Calculated properties

Task: estimate the rev-vdW-DF2 result for TiCpCl adsorbed on Al-terminated γ-TiAl(110).
Answer: d_min(Ti_ads-Ti_surf) 2.80 Å, shortest Ti–Al bond length between adsorbate and surface 2.84 Å, shortest C–Al bond length between adsorbate and surface 2.52 Å, shortest Cl–Al bond length between adsorbate and surface 2.33 Å, longest titanium-carbon bond length in the adsorbate 2.40 Å and length of the longest C-C bond within the adsorbed species 1.44 Å

Task: estimate the rev-vdW-DF2 result for Ti(N(CH3)2)2Cl adsorbed on Al-terminated Al3Ti(110).
Answer: d_min(Ti_ads-Ti_surf) 2.78 Å, shortest Ti–Al bond length between adsorbate and surface 2.85 Å, shortest N–Al bond length between adsorbate and surface 2.01 Å, internal Ti-N bond length of the adsorbate 2.11 Å, internal C-N bond length of the adsorbate 1.48 Å and internal Ti-Cl bond length of the adsorbate 2.26 Å